Computed values

zirconium niobium molybdenum germanide ZrNb2MoGe4 [R-3m, No. 166] / r2SCAN / density of states within about 0.2 eV of the Fermi level 0.871 states/eV per atom
Mg-Ta-Co-Ga compound MgTaCo4Ga2 [P4/mmm, No. 123], +0.75% uniaxial deformation along [110] / PBEsol / magnetic moment 0.13 μB/atom
scandium hafnium oxide Sc2HfO [P63/mmc, No. 194] / HSE06 (remark: doubtful: it includes the strain energy of another functional's geometry) / formation energy -1.53 eV/atom
C7H4F2Se [P21/m, No. 11] / rVV10 (remark: doubtful) / hole mass (harmonic mean over directions) 5.713 m_e
Pd-Zn-Bi compound Pd5ZnBi [P4/mmm, No. 123], (001)-plane biaxial strain: +2% / PBEsol / volume 16.9 Å³/atom
Ti-Ag-Ga compound TiAgGa [P63/mmc, No. 194] / HSE06 / density of states within about 0.2 eV of the Fermi level 0.572 states/eV per atom
thortveitite-type indium disilicate / AK13 (remark: doubtful) / hole mass (harmonic mean over directions) 3.095 m_e
zinc-blende SiGe / PET-OMat-S (machine-learned potential) / volume 22.0 Å³/atom
Sn2Ta2S7Se [P3m1, No. 156] / rVV10 / bulk modulus 41 GPa
sulfur dioxide (SO2) [P42/mnm, No. 136] / LDA / calculated band gap 0.00 eV
Cs-Cd-Zn-Sn compound Cs4CdZnSn2 [C2/m, No. 12] / SG4 / transverse speed of sound in a polycrystal 1.039 km/s / elastic Debye temperature 98.65 K
Pb3SiO [Pm-3m, No. 221] / PBEsol (remark: without LO-TO splitting) / highest zone-center phonon 131 cm-1